Simulation summary

| formula | system | theory | remark | result |
|---|---|---|---|---|
| the bcc Mo(110) / about 20 Å of melt-quenched TaN / bcc Mo(110) junction | the lowest in energy of 3 small samples, listed from the bottom up, close-packed rows parallel | LAK + Landauer transport | the same calculation in r2SCAN missed its lab check on sharp joins of pure metals; a learned potential made the glass | specific resistance 9.06 fΩ m²; mean electron reflection probability 91.0 %; specific Landauer conductance (per unit area) 0.1004 ×10¹⁵ S/m² |
| the asymmetric 52.2° grain boundary (3 -4 0)/(2 -11 10) (Σ75) in fcc Rh | - | PBEsol + Landauer transport | the same calculation in r2SCAN missed its lab check | specific resistance 0.423 fΩ m²; 1 − T̄ for electrons incident from the (3 $\bar{4}$ 0) grain (T̄ = mean transmission probability) 49.8 %; 1 − T̄ for electrons incident from the (2 $\bar{1}$1 10) grain (T̄ = mean transmission probability) 49.2 %; specific Landauer conductance (per unit area) 1.169 ×10¹⁵ S/m² |
| asymmetric 50.1° grain boundary (2 -3 0)/(-2 8 -7) (Σ39) in fcc Ir | - | PBEsol + Landauer transport | the same calculation in r2SCAN missed its lab check | specific resistance 0.585 fΩ m²; 1 − T̄ for electrons incident from the (2 $\bar{3}$ 0) grain (T̄ = mean transmission probability) 54.7 %; 1 − T̄ for electrons incident from the ($\bar{2}$ 8 $\bar{7}$) grain (T̄ = mean transmission probability) 53.8 %; specific Landauer conductance (per unit area) 0.9280 ×10¹⁵ S/m² |
| C-intercalated hcp Ru(0001) / hcp Ru(0001) junction at 7 C atoms per nm² | listed from the bottom up, close-packed rows parallel | LAK + Landauer transport | the same calculation in r2SCAN missed its lab check on sharp joins of pure metals; an idealized interface | specific resistance 0.526 fΩ m²; mean electron reflection probability 47.3 %; specific Landauer conductance (per unit area) 0.8994 ×10¹⁵ S/m² |
| Σ3 (110) twist grain boundary in bcc Nb | - | LAK + Landauer transport | the same calculation in r2SCAN missed its lab check | specific resistance 0.487 fΩ m²; mean electron reflection probability 47.3 %; specific Landauer conductance (per unit area) 0.9721 ×10¹⁵ S/m² |
| Σ43 (761)[-111] symmetric tilt grain boundary in bcc W | - | LAK + Landauer transport | the same calculation in r2SCAN missed its lab check | specific resistance 1.25 fΩ m²; mean electron reflection probability 46.8 %; specific Landauer conductance (per unit area) 0.3758 ×10¹⁵ S/m² |
| the Σ37 (610)[001] symmetric tilt grain boundary in fcc Ag | - | LAK + Landauer transport | the same calculation in r2SCAN missed its lab check | specific resistance 0.0781 fΩ m²; mean electron reflection probability 6.31 %; specific Landauer conductance (per unit area) 0.8088 ×10¹⁵ S/m² |
| the Σ3 (22-1)/(001)[1-10] asymmetric tilt grain boundary in bcc Mo | - | PBEsol + Landauer transport | the same calculation in r2SCAN missed its lab check | specific resistance 0.933 fΩ m²; 1 − T̄ for electrons incident from the (22$\bar{1}$) grain (T̄ = mean transmission probability) 53.3 %; 1 − T̄ for electrons incident from the (001) grain (T̄ = mean transmission probability) 54.6 %; specific Landauer conductance (per unit area) 0.5784 ×10¹⁵ S/m² |
| asymmetric 81° grain boundary (5 -2 2)/(-9 5 -6) in L10 TiAl | - | LAK + Landauer transport | the same calculation in r2SCAN missed its lab check on pure metals' clean boundaries; without spin, though a magnetic state lies lower | specific resistance 1.58 fΩ m²; mean electron reflection probability 57.1 %; specific Landauer conductance (per unit area) 0.3609 ×10¹⁵ S/m² |
| the asymmetric 38.8° grain boundary (-8 -11 10)/(16 -5 -2) (Σ95) in L12 Al3Sc | - | r2SCAN + Landauer transport | this method missed its lab check on pure metals' clean boundaries | specific resistance 1.92 fΩ m²; 1 − T̄ for electrons incident from the ($\bar{8}$ $\bar{1}$1 10) grain (T̄ = mean transmission probability) 50.7 %; 1 − T̄ for electrons incident from the (16 $\bar{5}$ $\bar{2}$) grain (T̄ = mean transmission probability) 53.2 %; specific Landauer conductance (per unit area) 0.2707 ×10¹⁵ S/m² |
| 90.0° [110] ($\bar{1}$ 1 0)/(0 0 $\bar{1}$) asymmetric tilt grain boundary in CsCl-type NiAl | - | PBEsol + Landauer transport | the same calculation in r2SCAN missed its lab check on pure metals' clean boundaries; a form of nearly equal energy has another resistance | specific resistance 0.733 fΩ m²; 1 − T̄ for electrons incident from the ($\bar{1}$ 1 0) grain (T̄ = mean transmission probability) 43.6 %; 1 − T̄ for electrons incident from the (0 0 $\bar{1}$) grain (T̄ = mean transmission probability) 41.5 %; specific Landauer conductance (per unit area) 0.5803 ×10¹⁵ S/m² |
| Σ5 (310)[001] symmetric tilt grain boundary in C11b WSi2 | - | PBEsol + Landauer transport | the same calculation in r2SCAN missed its lab check on pure metals' clean boundaries; sensitive to the cell, as the crystal has few channels; may not be converged | specific resistance 8.78 fΩ m²; mean electron reflection probability 54.7 %; specific Landauer conductance (per unit area) 0.06228 ×10¹⁵ S/m² |
| bcc Mo(110) / 7.1 F atoms per nm² / bcc W(110) junction | listed from the bottom up, strained by up to 0.3%, close-packed rows parallel | LAK + Landauer transport | the same calculation in r2SCAN missed its lab check on sharp joins of pure metals; an idealized interface | specific resistance 1.47 fΩ m²; mean electron reflectance for upward incidence from the lower Mo 65.9 %; mean reflection coefficient for electrons arriving from the top W layer 45.7 %; specific Landauer conductance (per unit area) 0.3802 ×10¹⁵ S/m² |
| ScAl (CsCl type) (2 1 0) APB, Sc-rich, displacement vector 1/2[1 $\bar{1}$ 1] | - | r2SCAN + Landauer transport | this method missed its lab check on pure metals' clean boundaries; without spin, though a magnetic state lies lower | specific resistance 2.87 fΩ m²; mean electron reflection probability 52.4 %; specific Landauer conductance (per unit area) 0.1825 ×10¹⁵ S/m² |
| asymmetric 48.2° grain boundary (5 -7 1)/(-1 -1 1) (Σ15) in L12 Ni3Si | - | r2SCAN + Landauer transport | this method missed its lab check on pure metals' clean boundaries; a form of nearly equal energy has another resistance | specific resistance 10.1 fΩ m²; 1 − T̄ for electrons incident from the (5 $\bar{7}$ 1) grain (T̄ = mean transmission probability) 76.2 %; 1 − T̄ for electrons incident from the ($\bar{1}$ $\bar{1}$ 1) grain (T̄ = mean transmission probability) 76.4 %; specific Landauer conductance (per unit area) 0.07527 ×10¹⁵ S/m² |
| fcc Cu(111) / about 10 Å of melt-quenched Ta / fcc Cu(111) junction | mean of 3 small samples, listed from the bottom up, close-packed rows parallel, the two leads aligned | r2SCAN + Landauer transport | this method missed its lab check on sharp joins of pure metals; a learned potential made the glass; the film is partly ordered | specific resistance 2.30 fΩ m² |